Computed values

Formula; Space group; System; Theory; Remark; Result
Ca3LaGdTh3Br24; Pm; -; r2SCAN+rVV10; the magnetic order is undecided; net magnetic moment μ 0.2 μ_B/atom
Sc6Ti7N12; R-3; -; r2SCAN; -; net magnetic moment μ 0.0 μ_B/atom
Sr15GeO16; R3m; -; r2SCAN; -; "rigidity modulus 51 GPa; Young's modulus of elasticity 127 GPa"
orthorhombic CoGaMn2; No. 44; -; r2SCAN; -; volume 13 Å3/atom
BaSr2Mn2O6(SeO3); P21; -; r2SCAN; -; "maximum on-site magnetic moment 2.40 μ_B; saturation magnetization 0.00 T; E(lowest non-FM order) − E(FM) -149 meV per magnetic atom"
orthorhombic AsRbS6; No. 31; -; r2SCAN+rVV10; -; "surface energy weighted by Wulff facet area fractions 0.16 J/m^2; percentage of total facet area from the dominant form in the equilibrium morphology 35 %"
TiTa3Si2; F222; (101) surface; r2SCAN; -; E_vac − E_F 4.4 eV
Y2SiTe4; R-3m; -; r2SCAN+D4; -; formation energy from the elements -1.0 eV per atom
orthorhombic B2CCo4Y; No. 65; -; r2SCAN; -; bulk elastic modulus 175 GPa
triclinic Co3GaO8Y2; No. 2; -; r2SCAN; -; volume 12 Å3/atom
K5Hf12N18; P2/m; -; r2SCAN; -; formation energy from the elements -1.6 eV per atom
monoclinic NiSi2Sr2; No. 11; -; r2SCAN; -; volume 26 Å3/atom
hexagonal Ba3Nb6O26Si4; No. 189; -; HSE06; -; calculated direct band gap 3.87 eV
orthorhombic AgCu2S2TaTe2; No. 16; -; r2SCAN; -; r2SCAN-calculated ε_inf 6.61
orthorhombic Ba3Pd2Te; No. 59; -; r2SCAN+rVV10; -; "crystal density 5.97 g/cm^3; decomposition energy ΔE_d (compound minus competing phases) 79 meV/atom; E_coh 4.01 eV per atom; density of states at the Fermi level 0.07 per eV per atom"
monoclinic Ca2O4Ti; No. 14; -; r2SCAN; -; "rigidity modulus 39 GPa; Young's modulus of elasticity 103 GPa"